Computed values

When a 5-atom Sn cluster on monolayer MoTe2 (lowest form found, unreacted with the surface) is calculated with rev-vdW-DF2 (remark: the same calculation in r2SCAN+rVV10 missed its lab check; the program warned about an electronic state), the binding energy per atom against free atoms (positive if bound) is 2.65 eV.
When a 4-atom Pt cluster on β-Si3N4(10-10) with 4.5 NH2 and 4.5 NH per nm² (lowest-energy structure found, unreacted with the surface) is calculated with DFT (PBEsol) (remark: the same calculation in r2SCAN+rVV10 missed its lab check; rests on an intact structure that is metastable against reacting with the surface; the program warned about an electronic state), the binding energy per atom against free atoms (positive if bound) is 4.45 eV.
When a 6-atom Ru cluster on α-cristobalite SiO2(101) with 2.4 OSiMe3 and 2.4 OH per nm² (lowest form found, unreacted with the surface) is calculated with HSE06+D3(BJ)//r²SCAN+rVV10 (remark: the same calculation in r2SCAN+rVV10 missed its lab check; may include a change of the surface itself; an atom lies within the surface; the program warned about an electronic state), the binding energy per atom against free atoms (positive if bound) is 2.95 eV.
We ran DFT (PBEsol) on Nb_2 supported on CH3-passivated Si(111), every top-layer Si atom capped by a single CH3 (lowest-energy structure found, unreacted with the surface) (remark: the same calculation in r2SCAN+rVV10 missed its lab check; rests on an intact structure that is metastable against reacting with the surface; the program warned about an electronic state) and found that its binding energy per atom against free atoms (positive if bound) is 2.94 eV.